Computed values

Q: What does rev-vdW-DF2 give for Al(CH3)2Cl* + TiBr4* -> Al(CH3)2BrCl* + TiBr3* on γ-TiAl(110) with Al termination (remark: this method missed its lab check; the program warned about an electronic state; close to its periodic image, so may depend on the cell's size; only an estimate, as no saddle converged; further bonds break past the saddle)?
A: The activation barrier from the separately adsorbed reactants is 1.00 eV.

Q: What does optB88-vdW//rev-vdW-DF2 give for the OSiO/Ir(211) adsorption system (remark: the same calculation in rev-vdW-DF2 missed its lab check)?
A: The formation energy (against H2O(g), SiH4(g) and H2(g)) is -2.69 eV.

Q: What does r²SCAN+rVV10 give for the reaction O-Si(SiCl3)Cl2* + H2O → O-Si(SiCl3)Cl(OH)* + HCl (co-reactant's ligand exchange; following O-H* + Si2Cl6 → O-Si(SiCl3)Cl2* + HCl; the grafted Si is bonded to one O of the surface; SiCl3 = trichlorosilyl) on amorphous InGaZnO4 with 6.9 OH per nm² (1.16 nm² cell) (remark: this method missed its lab check on barriers; one patch of a glass that a learned potential made)?
A: The activation barrier (from an intermediate) is 0.95 eV, the transition-state energy (relative to the separated reactants) is -0.07 eV, the reverse barrier (from an intermediate) is 0.66 eV and the overall barrier (largest rise from any state to a later one, desorption included) is 0.95 eV.

Task: estimate the r²SCAN+rVV10//rev-vdW-DF2 result for the reaction 13/3 AlH3(N(CH3)3)(g) + TiBr4(g) → Al3Ti(s) + 4/3 AlBr3(g) + 13/3 N(CH3)3(g) + 13/2 H2(g) (remark: this method missed its lab check, putting depositions too far uphill).
Answer: electronic reaction energy -0.62 eV, reaction free energy with each gas at 1 bar (200 °C) -4.73 eV, reaction free energy with each gas at 1 bar (300 °C) -5.53 eV and reaction free energy with each gas at 1 bar (400 °C) -6.33 eV

Q: What does LAK on r²SCAN geometries give for an O atom (bonded to 1 In and 2 Ga; 3.73 Å from the defect) at interstitial H (charge -1; as a hydroxyl; nearest metals In at 2.6 Å, Ga at 2.7 Å, In at 2.8 Å, In at 2.9 Å and In at 2.9 Å) in a-In–Ga–Zn–O with cation ratio In:Ga:Zn = 2:2:1 (remark: such values missed their lab check; a learned potential made the glass; the structure isn't a minimum in HSE06; metals trap two of the electrons, and in HSE06 such forms are almost never as stable as charge +1; includes a lasting rearrangement of the glass)?
A: The quadrupole coupling C_Q of ¹⁷O is -2.63 MHz.

Q: What does r²SCAN+rVV10//rev-vdW-DF2 give for the reaction N2H4* + O* → NH2NH* + OH* on Ru(10-15) (remark: the same calculation in rev-vdW-DF2 missed its lab check; the barrier may be too low, as DFT didn't follow the whole path)?
A: The activation barrier from the separately adsorbed reactants is 0.76 eV.

Task: estimate the LC-ωPBE-D3(BJ)/SMD//B3LYP-D4 result for the aqueous cleavage of the Si-O bond of Si(OSi(OH)3)2(OH)-OSi(OH)3 (a cluster model of SiO2) by OH⁻ (3 further explicit waters, etchant at 1 mol/L, an alternative to the lowest path found, associative path) (remark: this method missed its lab check).
Answer: Gibbs energy barrier at 25 °C (largest rise from the reactants or any minimum reached first) 75.1 kJ/mol

Q: What does r²SCAN+rVV10 give for ZrO2 in the antipolar Pbca structure with a cation-site Sn doping level of 37.5% (stress-free, one quasi-random Zr20Sn12O64 cell) (remark: not checked against measurements)?
A: The calculated band gap (counting any defect levels) is 3.54 eV.

Q: What does DFT (PBEsol) give for anatase TiO2 with 1 Ce for Ti in 8 formula units (stress-free, space group Cm, the ideal anatase cell's axes a ≤ b) (remark: not checked against measurements; functionals give different space groups; includes local shifts around the defects)?
A: The mean polar displacement of Ti along a is 0.006 Å, the mean polar displacement of Ti along b is 0.000 Å and the mean polar displacement of Ti along c is 0.054 Å.

Task: estimate the PBE0-D3(BJ) result for the gas-phase reaction GeCl4(NHMe2) → GeCl4 + HNMe2 (remark: not checked against measurements).
Answer: bond dissociation enthalpy at 298 K 32.7 kJ/mol and reaction entropy at 298 K and 1 bar 162 J/(mol K)

Task: estimate the r²SCAN+rVV10 result for Ti_6 cluster on 1L-WSe2 (lowest flat-lying form) (remark: the flat form isn't level).
Answer: shortest Ti-Ti distance within the cluster 2.35 Å, shortest distance to a surface Se atom 2.40 Å, net Bader charge on the cluster 3.01 e, net Hirshfeld spin moment on the cluster 1.4 μB and adhesion energy against the free cluster frozen in this shape (positive if bound) 5.87 eV

Task: estimate the r²SCAN+rVV10 result for interfacial Th in the Ir(111)/two-layer graphene coincidence supercell (one solute atom per 0.83 nm², matched at 13:16 surface cells, rotated by 13.9°, graphene strained by -0.5% and -0.5%) (remark: the same calculation in r2SCAN missed its lab check; an idealized interface, with no sites tried inside the graphene).
Answer: Rice-Wang change in the work of separation per solute atom (negative if embrittling) (solute on the Ir fracture surface) 0.33 eV and change in the work of separation per area (solute on the Ir fracture surface) 0.06 J/m²

Q: What does optB88-vdW//rev-vdW-DF2 give for the dissociation of adsorbed CH2CC into adsorbed CH2 and C2 on Si-terminated C49 TiSi2(021) (lattice parameters a < c < b) (remark: the same calculation in rev-vdW-DF2 missed its lab check)?
A: The activation barrier from the adsorbed reactant is 1.18 eV.

Q: What does r²SCAN + T-matrix and Boltzmann transport give for a vacancy on Ga's site in zinc-blende GaAs [F-43m] (charge -3, no free-carrier scattering) (remark: this method missed its lab check on dopants that give free carriers; the defect's scattering is probably a little low; the change in the bonds probably reaches beyond the atoms calculated; a lower structure may have been missed; this charge state may not be the stable one)?
A: The threshold defect concentration (lowering the lattice thermal conductivity at 300 K by 10%) is 5.4e+18 cm⁻³ and the threshold defect concentration (lowering the lattice thermal conductivity at 300 K by 50%) is 7.3e+19 cm⁻³.

Task: estimate the HSE06 hybrid DFT result for interstitial Cl in amorphous Ga-Zn oxide (Ga:Zn = 1:5) (at a site where it rests at charge -1 as a chloride ion, with Cl bonded to Zn at 2.38 Å, Zn at 2.42 Å, Zn at 2.57 Å, Zn at 2.74 Å, Fermi level at the conduction band minimum, against ½Cl2) (remark: a learned potential made the glass; not checked against measurements; one site in one model; includes a lasting rearrangement of the glass).
Answer: formation energy (charge -1) -1.49 eV

Task: estimate the optB88-vdW on rev-vdW-DF2 geometries result for an ordered monolayer of the phosphonic acid C10H6F17O3P (R-PO(OH)2 → RPO3H* + ½ H2, R = 1H,1H,2H,2H-perfluorodecyl) on bare Au(111) surface (2.29 molecules per nm², 1 per cell) (remark: not checked against measurements; noisy by about 0.05 eV; without the herringbone reconstruction).
Answer: work function of the uncoated surface 5.50 eV